Calculated properties

1. Rh_3 supported on Si(100)(2×1)-H, two H per dimer (one on each dimer atom), lowest-energy isomer located, incl. any surface reaction: rev-vdW-DF2 (remark: the same calculation in r2SCAN+rVV10 missed its lab check; an atom lies within the surface; it reacts with the surface, and a lower structure may well be missing) binding energy per atom against isolated adatoms (positive if bound) 0.58 eV